r2SCAN+rVV10 predicts that Sr3NPo (space group Pm-3m) has a magnetic moment of 0.00 Bohr magnetons per atom. r2SCAN meta-GGA gives CeOs4P3 (space group P4/mmm) (remark: the magnetic order is undecided) a magnetic moment of 0.00 Bohr magnetons per atom. r2SCAN meta-GGA predicts that rutile TaO2 (space group P42/mnm) has a magnetic moment of 0.00 Bohr magnetons per atom. HSE06+D3 predicts that TlPb2O2Br (space group P4/nmm) has a magnetic moment of 0.00 Bohr magnetons per atom.